Computed values

RPBE//rev-vdW-DF2 gives dissociation of adsorbed cyclo[CH(SiI₂)CHCHCHCH] into adsorbed cyclo[CH(SiI)CHCHCHCH] and adsorbed I on the Mo/Si-terminated tetragonal MoSi₂(110) slab (remark: not checked against measurements) a ΔEr (each adsorbed species calculated separately) of -0.07 eV.